r2SCAN+rVV10 predicts that NaMgSb (P4/nmm, #129) has a per-atom electron population of the occupied Sb(5s) states of 1.8, a band center ε_5s − E$_{VBM}$ of occupied Sb states of -8.67 eV, a per-atom electron population of the occupied Sb(5p) states of 4.8 and a band center ε_5p − E$_{VBM}$ of occupied Sb states of -1.70 eV.

r2SCAN predicts that Fe$_{3}$Pd$_{4}$ (C2/m, #12) has a magnetic moment per atom of 1.51 Bohr magnetons per atom.

HSE06 gives RbMgInCl$_{6}$ (P312, #149) a calculated bandgap energy of 5.33 eV.

r2SCAN predicts that Ti3GaC (P4/mbm) has a per-atom electron population of the occupied C(2p) states of 3.4 and an occupied C 2p band center relative to the Fermi level of -3.80 eV.

r2SCAN+rVV10 predicts that Sr2GaSbTe5 (Cmc21) has a m$_{e}$*[100] of 0.12 m_0, an electron effective mass along c of 0.23 m_0 and a b-axis electron effective mass of 0.42 m_0.

r2SCAN predicts that Zr$_{6}$SnSb$_{2}$ (P$\bar{6}$2m, #189) has an imaginary part of the interband dielectric function at 3 eV of 13 and an imaginary part of the interband dielectric function at 5 eV of 7.7.

r2SCAN predicts that NbMnB4 (Pbam) has a density of electronic states at ε$_{F}$ of 0.31 per eV per atom.

r2SCAN gives La$_{3}$Zn$_{4}$In$_{4}$ (Immm, #71) a volume per atom of 24.3 Å³/atom.

r2SCAN gives NbCr$_{2}$Pt$_{8}$ (Immm, #71) a Cr quadrupolar coupling magnitude of 3.27 MHz and a highest-frequency Cr NQR line of 1.85 MHz.

r2SCAN+rVV10 predicts that C9H6EuN3O7 (P-1) has an elastic modulus c$_{11}$ of 38.1 GPa, an elastic modulus c$_{12}$ of 25.8 GPa, an elastic modulus c$_{13}$ of 19.5 GPa, an elastic modulus c$_{22}$ of 59.5 GPa, an elastic modulus c$_{23}$ of 23.1 GPa and an elastic modulus c$_{33}$ of 66.8 GPa.

r2SCAN gives LaRhCu (Imma, #74) an imaginary part of the interband dielectric function at 0.5 eV of 49, an imaginary part of the interband dielectric function at 0.75 eV of 45, an imaginary part of the interband dielectric function at 1 eV of 45, an imaginary part of the interband dielectric function at 1.25 eV of 39, an imaginary part of the interband dielectric function at 1.5 eV of 29 and an imaginary part of the interband dielectric function at 2 eV of 21.

r2SCAN gives Ca3Pt8As (R3m) a calculated SOC-corrected band gap of 0.00 eV.

r2SCAN predicts that HfTa(PO$_{4}$)$_{3}$ (R3c, #161) has an electron effective mass for density of states calculations of 6.9 m_0, an effective DOS N$_{c}$ (T = 300 K) of 4.6e+20 cm^-3, a splitting between the lowest and second-lowest conduction bands of 0.00 eV, a hole mass of 6.5 m_0, a valence-band density-of-states effective mass of 15 m_0 and an effective density of states for holes at T = 300 K of 1.4e+21 cm^-3.

r2SCAN+rVV10 predicts that C$_{24}$H$_{20}$N$_{2}$O$_{10}$ (P1, #1) has an energy above the hull (EAH) of 198 meV/atom, an energy of cohesion of 5.21 eV atom⁻¹ and a density ρ of 1.56 g/cm³.

r2SCAN predicts that LaYPt4Sn2 (P-6m2) has an EFG tensor eigenvalue V$_{zz}$ for La of -7.17 ×10²¹ V/m², an asymmetry parameter of the electric field gradient at La of 0.00, a La quadrupolar coupling magnitude of 35.7 MHz, a highest-frequency La NQR line of 7.66 MHz, an EFG tensor eigenvalue V$_{zz}$ for Y of -3.81 ×10²¹ V/m² and an asymmetry parameter of the electric field gradient at Y of 0.00.

r2SCAN+rVV10 predicts that SrAgTe2Se4 (I-42m) has a ħω_p (intraband, unscreened) of 3.13 eV, a smallest eigenvalue of the unscreened plasma frequency tensor of 2.97 eV, a lowest-energy plasmon of 16.21 eV, a LSPR quality factor −ε′/ε″ (λ = 633 nm) of 0.62, a solar absorptance α$_{s}$ (opaque) of 44 % and a visible light transmittance of a 10 nm film of 47 %.